tetragonal Sr₄Ga₈Ge₁₅ (space group I4̄2m) | r2SCAN+rVV10 | bulk modulus K: 67 GPa; vs measured: Sr4Ga8Ge15 (clathrate, Pm-3n): bulk modulus = 64 GPa (298 K, RM)
(0001)-oriented rhombohedral Hg₃Mo₈Se₁₆ surface (space group R3̄m) | r2SCAN+rVV10 | surface formation energy: 0.19 J/m2